First-principles data

Sr₂SnS₃ (#11) was studied in HSE06+D3, where its calculated bandgap equals 0.72 eV.

Within hybrid DFT (HSE06), ThSnSe₃ (#63) is found to have a calculated bandgap of 0.84 eV.

Tl₂TiO₃ (#62) was studied in an optimally tuned hybrid with spin-orbit coupling, where its calculated bandgap equals 3.06 eV.

Na₃SrTaO₅ (#2) was studied in DD-RSH-CAM with spin-orbit coupling, where its calculated bandgap equals 7.53 eV.

Ba₆SrPdSn₈O₂₄ (#25) was studied in r2SCANh, where its calculated bandgap equals 2.21 eV.

Within hybrid DFT (HSE06), Cs₂C₂O₄ (#55) is found to have a calculated bandgap of 4.86 eV.

HfSnO3 (R-3) was studied in hybrid DFT (HSE06), where its calculated bandgap equals 3.03 eV.

Within hybrid DFT (HSE06), RuC (F-43m) is found to have a calculated bandgap of 1.27 eV.

KSnP (#160) was studied in HSE06+D3, where its calculated bandgap equals 1.50 eV.

Within r2SCAN+rVV10, Tl2HgCdInTa3O14 (C2/c) is found to have a calculated bandgap of 1.39 eV.

ThAl₄C₄ (#164) was studied in hybrid DFT (HSE06), where its calculated bandgap equals 0.35 eV.

Cs3SbO4 (Pnma) was studied in hybrid DFT (HSE06), where its calculated bandgap equals 4.57 eV.